When LaGe₂NbO₆ in #38 is calculated with SevenNet-0+D3(BJ) (machine-learned potential) (remark: without LO-TO splitting), the ω_max(Γ) is 789 cm⁻¹. Experiment gives Be12Cr (I4/mmm) a saturation moment per atom of 0.023 μB (Mn12Th type). We ran WC on Be12Cr in I4/mmm and found that its net spin moment is 0.11 μB/atom. We ran r2SCAN meta-GGA on SnTiPb₂O₆ in #25 (shear strain of +1.8% between the [010] and [001] directions) and found that its calculated E_gap is 2.71 eV. When AlIn₂P₂As in #156 is calculated with DFT-LDA (remark: doubtful: it includes the strain energy of another functional's geometry), the E_f is -0.29 eV per atom. We ran DFT (PBE) on Al₃GaPAs₃ in #160 (biaxial ε_∥ = -2%, (0001) plane) and found that its m_h* (harmonic average over directions) is 0.214 m0, its energy difference ΔE with respect to the unstrained lattice is 9.555 meV/atom and its mean in-plane normal stress in the tension-positive convention is -3.405 GPa. Measurements on Pt3Fe (disordered, Fm-3m) at ambient pressure find a saturation moment per atom of 1 μB (disordered by plastic deformation, 24.9 at.% Fe). When Pt₃Fe in #123 (at a pressure of 1.5 GPa) is calculated with RPBE, the net spin moment is 0.00 μB/atom. When Pb3HgSe4 in R-3m is calculated with DFT (PBE), the mean atomic volume is 28.6 Å3/atom. We ran DFT (PBEsol) on Ni₄ZrCaGe₄ in #12 (biaxial ε_∥ = +1%, (100) plane) and found that its mean atomic volume is 15.3 Å3/atom. We ran PW91 on LiInTe2 in P3m1 (+1.5% biaxial strain in the (0001) plane) and found that its wavenumber of the lowest-lying optical phonon at the Brillouin zone centre (negative if imaginary) is 29.95 cm⁻¹. We ran PET-OMAD-S (machine-learned potential) on ZrAl₂BaO₆ in #155 (at a pressure of 6 GPa) and found that its wavenumber of the lowest-lying optical phonon at the Brillouin zone centre (negative if imaginary) is -255.6 cm⁻¹. We ran HSE06@PBE on BaCaSn2O6 in P4/mmm (on the lattice of BaPbSn2O6) and found that its calculated smallest valence-to-conduction band gap at the same k-point is 2.973 eV. When TaSiC₂ in #156 (biaxial ε_∥ = +0.5%, (0001) plane) is calculated with PET-OMAD-S (machine-learned potential), the energy difference ΔE with respect to the unstrained lattice is 0.699 meV/atom and the mean in-plane normal stress in the tension-positive convention is 1.832 GPa.